| Crystal | Symmetry | System | Theory | Result | measured |
|---|---|---|---|---|---|
| alpha-Zn₃P₂ | No. 137 | - | DFT (r2SCAN) | formation energy -0.3 eV/atom | formation enthalpy = -159.1 kJ/mol (298 K) |
| Na₃CuF₄ | No. 164 | - | DD-r2SCANH with spin-orbit coupling | calculated band gap 6.4 eV | - |
| Eu₂OF₂ | No. 164 | face: (0 0 1) | DFT (r2SCAN) | mean surface energy of the equilibrium shape 0.47 J/m²; share of the equilibrium shape on its main form of face 58 %; flatness of the equilibrium shape 1.42; elongation of the equilibrium shape 1; sphericity of the equilibrium shape 0.87; formation energy of a 5 nm particle -3.520 eV per atom | - |
| GaSnO₃Cl | No. 148 | - | r2SCAN+rVV10 | magnetic moment 0.0 μB/atom | - |
| Cu: the Cu(111) surface with 1 Cl, 2 O and 1 H added, structure d50c9f | - | - | PBEsol | energy from the start -0.73 eV | - |
| Na3MoO4I | P4/nmm | - | r2SCAN+U | calculated band gap 4.5 eV | - |
| HfGeS4 | C2/m | (001) surface | r2SCAN+rVV10 | surface energy 0.1 J/m2 | - |
| BaY₂Se₄ | No. 62 | - | hybrid DFT (HSE06) | calculated least direct gap 2.16 eV | - |
| SrCaBe₄As₄ | No. 164 | - | hybrid DFT (HSE06) | calculated band gap 1.1 eV | - |
| CdSn2Cl6 | R-3m | (0001) surface | r2SCAN+rVV10 | ionization potential 6.9 eV | - |
| hexagonal BN with strain components (−0.5%, 0%) and with the B(1,2) and N(0,1) atoms replaced by C, the N(0,2) atom by O and the B(1,1) atom by Be | - | - | ΔSCF with r2SCAN (spin-purified singlet) | zero-phonon line 3.296 eV | - |
| wurtzite AlSb | - | - | r2SCAN+rVV10 | density 4.23 g/cm³; energy above competing phases 8 meV/atom; cohesive energy 3.50 eV/atom | AlSb (F-43m): cohesive energy = 160 kcal/mol; AlSb (zincblende, F-43m): density = 4.23 g/cm³ |